First-principles data

formula & system & method & remark & shortest C_ads–O_surf bond distance [Å] \\
\hline
CF$_{2}$ on p(2×2)-O/Pt(111), 0.25 ML O in fcc hollows & molecular adsorbate, areal density 0.94 nm⁻² & rev-vdW-DF2 & at best metastable, as a reacted form is lower in r2SCAN+rVV10; a bond of the surface opens & 1.31 \\